DFT results

DD-r2SCAN predicts that the S-H pair (S_O–Hᵢ) in m-HfO₂ (on the O site with 3 Hf neighbours at a mean 2.08 Å, net spin 1 μB at charge 0 and 0 μB at charge -1) (remark: one charge is never the lowest (negative U); such values missed their lab check) has a relaxation energy (charge 0, from the geometry of charge -1) of 1.57 eV, a Huang Rhys factor (charge 0, from the geometry of charge -1) of 53, an effective phonon energy (charge 0, along the 0/-1 configuration coordinate) of 26 meV, a relaxation energy (charge -1, from the geometry of charge 0) of 1.96 eV, a Huang Rhys factor (charge -1, from the geometry of charge 0) of 62 and an effective phonon energy (charge -1, along the 0/-1 configuration coordinate) of 29 meV. HISS gives C on Si's site in β-Si3N4 (P63/m) (net spin 1 μB at charge -1 and 0 μB at charge -2) (remark: one charge is never the lowest (negative U); such values missed their lab check) a relaxation energy (charge -1, from the geometry of charge -2) of 2.16 eV, a Huang Rhys factor (charge -1, from the geometry of charge -2) of 37, an effective phonon energy (charge -1, along the -1/-2 configuration coordinate) of 55 meV, a relaxation energy (charge -2, from the geometry of charge -1) of 1.76 eV, a Huang Rhys factor (charge -2, from the geometry of charge -1) of 21 and an effective phonon energy (charge -2, along the -1/-2 configuration coordinate) of 81 meV. HSE predicts that interstitial N (Nᵢ) in zinc-blende SiC (net spin 1 μB at charge +2 and 0 μB at charge +1) (remark: the spin is unsure; such values missed their lab check) has a relaxation energy (charge +2, from the geometry of charge +1) of 0.50 eV, a Huang Rhys factor (charge +2, from the geometry of charge +1) of 8.0, an effective phonon energy (charge +2, along the +2/+1 configuration coordinate) of 57 meV, a relaxation energy (charge +1, from the geometry of charge +2) of 0.54 eV, a Huang Rhys factor (charge +1, from the geometry of charge +2) of 8.0 and an effective phonon energy (charge +1, along the +2/+1 configuration coordinate) of 62 meV. DD-r2SCAN gives Si substituting for B (Si_B) in cubic BN (net spin 1 μB at charge 0 and 0 μB at charge -1) (remark: one charge is never the lowest (negative U); such values missed their lab check) a relaxation energy (charge 0, from the geometry of charge -1) of 3.14 eV, a Huang Rhys factor (charge 0, from the geometry of charge -1) of 33, an effective phonon energy (charge 0, along the 0/-1 configuration coordinate) of 92 meV, an effective phonon energy (charge -1, along the 0/-1 configuration coordinate) of 90 meV and an emission width at 0 K (hole capture at charge -1) of 0.95 eV. HISS gives Mg on Sn's site in rutile SnO2 (P42/mnm) (net spin 1 μB at charge -1 and 0 μB at charge -2) (remark: such values missed their lab check) a relaxation energy (charge -1, from the geometry of charge -2) of 1.37 eV, a Huang Rhys factor (charge -1, from the geometry of charge -2) of 41, an effective phonon energy (charge -1, along the -1/-2 configuration coordinate) of 29 meV, a relaxation energy (charge -2, from the geometry of charge -1) of 1.45 eV, a Huang Rhys factor (charge -2, from the geometry of charge -1) of 39 and an effective phonon energy (charge -2, along the -1/-2 configuration coordinate) of 33 meV. HISS gives the Sn-vacancy pair (Sn_In–Va_O) in bixbyite In₂O₃ (Ia3̄) (on the In site with 6 O neighbours at a mean 2.19 Å, net spin 1 μB at charge +2 and 0 μB at charge +1) (remark: one charge is never the lowest (negative U); the pair isn't bound at some charges; such values missed their lab check) a relaxation energy (charge +2, from the geometry of charge +1) of 1.04 eV, a Huang Rhys factor (charge +2, from the geometry of charge +1) of 39, an effective phonon energy (charge +2, along the +2/+1 configuration coordinate) of 23 meV and an effective phonon energy (charge +1, along the +2/+1 configuration coordinate) of 24 meV. HISS predicts that a vacancy of Cu in Cu2O (Pn-3m) (net spin 1 μB at charge 0 and 0 μB at charge -1, in a metastable form at charge 0) (remark: such values missed their lab check) has a relaxation energy (charge 0, from the geometry of charge -1) of 0.10 eV, a Huang Rhys factor (charge 0, from the geometry of charge -1) of 5.4, an effective phonon energy (charge 0, along the 0/-1 configuration coordinate) of 14 meV, a relaxation energy (charge -1, from the geometry of charge 0) of 0.11 eV, a Huang Rhys factor (charge -1, from the geometry of charge 0) of 6.1 and an effective phonon energy (charge -1, along the 0/-1 configuration coordinate) of 14 meV. HISS gives Sb substituting for Hf (Sb_Hf) in ordered Hf₀.₅Zr₀.₅O₂ (Pc) (net spin 0 μB at charge +1 and 1 μB at charge 0) (remark: one charge is never the lowest (negative U); such values missed their lab check) a relaxation energy (charge +1, from the geometry of charge 0) of 1.75 eV, a Huang Rhys factor (charge +1, from the geometry of charge 0) of 38, an effective phonon energy (charge +1, along the +1/0 configuration coordinate) of 42 meV, a relaxation energy (charge 0, from the geometry of charge +1) of 1.76 eV, a Huang Rhys factor (charge 0, from the geometry of charge +1) of 45 and an effective phonon energy (charge 0, along the +1/0 configuration coordinate) of 36 meV. DD-r2SCAN predicts that Sc substituting for Ce (Sc_Ce) in fluorite CeO₂ (net spin 2 μB at charge +1 and 1 μB at charge 0) (remark: the same atoms are lower as another defect; from an extrapolated curve; such values missed their lab check) has a relaxation energy (charge +1, from the geometry of charge 0) of 0.95 eV and a Huang Rhys factor (charge +1, from the geometry of charge 0) of 28. HSE gives Al substituting for Y (Al_Y) in cubic Y₂O₃ (Ia3̄) (on the Y site with 6 O neighbours at a mean 2.28 Å, net spin 0 μB at charge 0 and 1 μB at charge -1) (remark: from an extrapolated curve; such values missed their lab check) a relaxation energy (charge -1, from the geometry of charge 0) of 1.02 eV and a Huang Rhys factor (charge -1, from the geometry of charge 0) of 26. DD-r2SCAN gives F substituting for O (F_O) in θ-Al₂O₃ (on the O site with 3 Al neighbours at a mean 1.79 Å, net spin 1 μB at charge 0 and 0 μB at charge -1, in a metastable form at charge -1) (remark: one charge is never the lowest (negative U); such values missed their lab check) a relaxation energy (charge 0, from the geometry of charge -1) of 2.02 eV, a Huang Rhys factor (charge 0, from the geometry of charge -1) of 46, an effective phonon energy (charge 0, along the 0/-1 configuration coordinate) of 39 meV, a relaxation energy (charge -1, from the geometry of charge 0) of 1.79 eV, a Huang Rhys factor (charge -1, from the geometry of charge 0) of 38 and an effective phonon energy (charge -1, along the 0/-1 configuration coordinate) of 42 meV. HSE gives a vacant W site (Va_W) in 2H-WSe₂ (net spin 2 μB at charge -2 and 1 μB at charge -3) (remark: the spin is unsure; an unsure charge correction; such values missed their lab check) a relaxation energy (charge -2, from the geometry of charge -3) of 0.08 eV, a Huang Rhys factor (charge -2, from the geometry of charge -3) of 6.8, an effective phonon energy (charge -2, along the -2/-3 configuration coordinate) of 11 meV, a relaxation energy (charge -3, from the geometry of charge -2) of 0.04 eV, a Huang Rhys factor (charge -3, from the geometry of charge -2) of 3.8 and an effective phonon energy (charge -3, along the -2/-3 configuration coordinate) of 10 meV.